DFT results

With r2SCAN+rVV10, we obtain for GaP(110) [F4̄3m] deposited on CaGeN₂(110) [I4̄2d], fit 2 a W_sep of 1.19 J m-2, a shortest nearest-neighbor distance across the interface of 1.90 angstrom and a dipole potential step across the interface of 1.52 eV. Calculations on CuCl(100) [F4̄3m] deposited on Ag₂ZnSnS₄(001) [I4̄2m] with r2SCAN+rVV10 yield a W_sep of 0.855 J m-2, a shortest nearest-neighbor distance across the interface of 2.20 angstrom and a dipole potential step across the interface of 0.730 eV. Calculations on C2/c SrGa4O7(100) on P63/mmc MoS2(0001) with r2SCAN+rVV10 yield a W_sep of 0.614 J m-2, a shortest nearest-neighbor distance across the interface of 2.42 angstrom and a dipole potential step across the interface of 0.945 eV. With r2SCAN+rVV10, we obtain for SrO(100) [Fm3̄m] deposited on SrO₂(001) [I4/mmm], fit 2 a W_sep of 0.456 J m-2, a shortest nearest-neighbor distance across the interface of 2.60 angstrom and a dipole potential step across the interface of -0.388 eV. Calculations on SrF₂(110) [Fm3̄m] deposited on PbZrO₃(100) [Pbam], fit 2 with r2SCAN+rVV10 yield a W_sep of 0.694 J m-2, a shortest nearest-neighbor distance across the interface of 2.23 angstrom and a dipole potential step across the interface of -0.956 eV. With r2SCAN+rVV10, we obtain for Fdd2 PtF4(010) on Pnma SnSe(100) a W_sep of 1.42 J m-2, a shortest nearest-neighbor distance across the interface of 1.94 angstrom and a dipole potential step across the interface of 4.51 eV. With r2SCAN+rVV10, we obtain for RuO₂(110) [P4₂/mnm] deposited on ZnF₂(110) [P4₂/mnm] (remark: this method failed a lab check: work of separation) a W_sep of 1.85 J m-2. Calculations on CaAg(001) [Cmcm] deposited on NaCl(100) [Fm3̄m] with r2SCAN+rVV10 (remark: this method failed a lab check: work of separation) yield a W_sep of 0.354 J m-2. Calculations on Fm-3m Pt(111) on P63mc InN(0001)B, fit 2 with r2SCAN+rVV10 (remark: this method failed a lab check: work of separation) yield a W_sep of 2.71 J m-2. With r2SCAN+rVV10, we obtain for NaBr(100) [Fm3̄m] deposited on MgSiAs₂(101) [I4̄2d], fit 2 a W_sep of 0.289 J m-2, a shortest nearest-neighbor distance across the interface of 2.66 angstrom and a dipole potential step across the interface of -1.07 eV. With r2SCAN+rVV10, we obtain for Sb₂Te₃(0001) [R3̄m] deposited on Ag₅SbS₄(010) [Cmc2₁], fit 2 a W_sep of 0.260 J m-2, a shortest nearest-neighbor distance across the interface of 3.35 angstrom and a dipole potential step across the interface of -0.279 eV. Calculations on Ta(110) [Im3̄m] deposited on AlN(112̄0) [P6₃mc], fit 2 with r2SCAN+rVV10 (remark: this method failed a lab check: work of separation) yield a W_sep of 2.66 J m-2. Calculations on Cu(100) [Fm3̄m] deposited on SrTiO₃(100) [Pm3̄m] with r2SCAN+rVV10 (remark: this method failed a lab check: work of separation) yield a W_sep of 1.35 J m-2. With r2SCAN+rVV10, we obtain for CaF₂(111) [Fm3̄m] deposited on TiS₂(0001) [P3̄m1] a W_sep of 0.247 J m-2, a shortest nearest-neighbor distance across the interface of 2.89 angstrom and a dipole potential step across the interface of -0.0561 eV. With r2SCAN+rVV10, we obtain for Fm-3m Al(111) on Fm-3m ScB12(110) a W_sep of 2.52 J m-2, a shortest nearest-neighbor distance across the interface of 2.13 angstrom and a work function of Al minus that of ScB₁₂ of -1.24 eV. With r2SCAN+rVV10, we obtain for C2/c BiVO4(11-1) on I41/a CaWO4(101), fit 2 a W_sep of 1.48 J m-2, a shortest nearest-neighbor distance across the interface of 2.41 angstrom and a dipole potential step across the interface of 0.639 eV.